| crystal | symmetry | system | functional | remark | ω_max(Γ) [1/cm] |
|---|---|---|---|---|---|
| Al3 Ga1 N4 | No. 115 | -3.6% biaxial strain in the (110) plane | BLYP | without LO-TO splitting | 807 |
| C1 Cr1 Hf1 N1 | No. 123 | - | GGA-PBEsol | without LO-TO splitting | 660 |
| marcasite FeTe2 | Pnnm | - | r2SCAN meta-GGA | without LO-TO splitting | 270 |
| LiNiO6Br | P312 | - | GGA-PBE | without LO-TO splitting | 643 |